Computed values

## substitutional N on an O site near the amorphous Al<sub>2</sub>O<sub>3</sub>/amorphous InGaZnO<sub>4</sub> interface, 0.2 Å into the amorphous InGaZnO4 from interface 1
HISS results
remark: one site in one model; shallow levels aren't counted; includes a wider rearrangement of the stack; a more oxidized form may be more stable; its depth differs with its charge
stable charge with the Fermi level at the VBM of amorphous InGaZnO4: 5 e